{"formula": "O vacancy with added NH near the interface of amorphous Al2O3 on amorphous InGaZnO4", "case": "distance from interface 1 into the amorphous InGaZnO4: 0.2 Å", "xc": "HISS", "remark": "one site in one model; a metastable level in HSE06; the glass itself may hold the carrier; includes a wider rearrangement of the stack; the same calculation in HSE06 missed its lab check", "trap energy ET − EV for the +2/+1 transition, with respect to the a-InGaZnO4 valence band [eV]": 2.57}